r2SCAN+U run on Sr8CaCu4Re3O24 (space group Pm-3m) finished: calculated band gap = 1.08 eV